Formula; Symmetry; Method; Result
Cu2OF2; No. 70; r2SCAN+U; "nearest neighbours (Cu–O) 1.90 Å; nearest neighbours (Cu–F) 1.94 Å"
LaCo2Al5; Immm; DFT-r2SCAN; "nearest neighbours (Co–Al) 2.26 Å; nearest neighbours (La–Co) 3.25 Å"
C17H18N2O; P-1; r2SCAN+rVV10; "nearest neighbours (C–H) 1.08 Å; nearest neighbours (C–O) 1.22 Å; nearest neighbours (C–N) 1.28 Å; nearest neighbours (C–C) 1.39 Å"
Ce2U3O10; No. 2; r2SCAN+U; "nearest neighbours (U–O) 2.20 Å; nearest neighbours (Ce–O) 2.36 Å"
La2GdV2N6; No. 139; DFT-r2SCAN; "nearest neighbours (V–N) 1.80 Å; nearest neighbours (Gd–N) 2.51 Å; nearest neighbours (La–N) 2.60 Å"
Na6PtGe2; No. 166; DFT-r2SCAN; "nearest neighbours (Pt–Ge) 2.38 Å; nearest neighbours (Na–Ge) 2.96 Å; nearest neighbours (Na–Pt) 3.08 Å"
NaCl-type rubidium bromide; -; r2SCAN+rVV10; nearest neighbours (Rb–Br) 3.42 Å
C11H10N4O3; P-1; r2SCAN+rVV10; "nearest neighbours (H–N) 1.02 Å; nearest neighbours (C–H) 1.08 Å; nearest neighbours (C–O) 1.24 Å; nearest neighbours (C–N) 1.33 Å; nearest neighbours (C–C) 1.38 Å"